{"compound": "hexagonal rhenium diboride", "space_group": "No. 194", "method": "MS2", "density of states within about 0.4 eV of the Fermi energy [states/eV per atom]": 0.218}